1. LiBiSe2 in P4/mmm: r²SCAN+rVV10 net magnetic moment 0.00 μB per atom
2. ZrTi2Mo2 in No. 139: DFT (LDA) net magnetic moment 0.00 μB per atom
3. YAuO2 in R-3m: hybrid DFT (HSE06) volume 16.5 Å³ per atom
4. Ca7Mg5Te4O24 in P1: DFT (r2SCAN) hydrostatic piezoelectric coefficient 0.8 pC/N, largest piezoelectric shear coefficient 6.2 pC/N, largest coupling of a shear thickness vibration 2.0 %
5. InHS2 in No. 31: r²SCAN, of the electrons alone, at long wavelengths refractive index 2.584, birefringence 0.087
6. YNi2RhPt2 in No. 65, element: Y: a learned potential, harmonic, on a structure that the potential relaxed and DFT didn't lowest optical phonon at Γ (negative if imaginary) by a learned potential 25 cm⁻¹, highest phonon at Γ without the LO shift by a learned potential 313 cm⁻¹, lowest phonon among the waves that double the cell (negative if imaginary) by a learned potential -28 cm⁻¹, most imaginary phonon (negative, or 0 if there is none) by a learned potential -28 cm⁻¹, top of the phonon spectrum by a learned potential 335 cm⁻¹
7. SrLaPt2Sb2 in No. 164: phonons alone in r²SCAN, at 300 K mean free path of electrons at 300 K in r2SCAN 12.3 nm
8. Au4Si in No. 121: DFT (r2SCAN) density 15.03 g/cm³, energy above competing phases -15 meV/atom, cohesive energy 3.69 eV/atom, states at Fermi level 0.10 per eV per atom
9. Nb2NS2 in No. 164: r²SCAN+rVV10 share of sunlight that a flat surface absorbs 54 %, plasmonic quality −ε1/ε2 at 633 nm 0.00, reflectance at 633 nm 42 %
10. Mg2GaNbO6 in No. 146: DFT (r2SCAN) volume 10.4 Å³ per atom
11. Ta2AlC MAX phase in No. 194: DFT (r2SCAN) plasma energy in r2SCAN 5.02 eV, resistivity at 300 K of a square wire 8 nm wide in r2SCAN 18.1 μΩ cm, phonon-limited resistivity at 77 K by Ziman's formula in r2SCAN 1.74 μΩ cm, rise of the phonon-limited resistivity with temperature at 300 K in r2SCAN 0.41 % per K, Drude lifetime of the electrons at 300 K in r2SCAN 14.6 fs, ratio of the highest to the lowest resistivity by direction 5.46
12. Ca3Rh4Ge4 in No. 217: DFT (r2SCAN) net magnetic moment 0.00 μB per atom